DFT results

According to r2SCAN, a (10-11)-oriented surface of Mn2Te3 (space group No. 193) (t_film = 8.1 Å) has a WF of 4.6 eV.

According to SOGGA11-X, cadmium pyrotantalate (Cd2Ta2O7) (space group No. 12) has a calculated band gap of 6.6 eV. In experiments on Cd2Ta2O7 (Fd-3m), the band gap is 3.35 eV.